First-principles data

PBEsol (partly with r2SCAN force constants) + T-matrix and Boltzmann transport run on diamond cubic Si, Rh_Si, neutral, 1 unpaired electron (remark: the same calculation in r2SCAN missed its lab check; leaves out scattering by the defect's spin or reorientation; rough, as its electronic state depends on the k-points) finished: concentration of defects at which the phonon thermal conductivity at room temperature falls by 10% = 1.1e+18 cm^-3, concentration of defects at which the phonon thermal conductivity at room temperature falls by 50% = 3.4e+19 cm^-3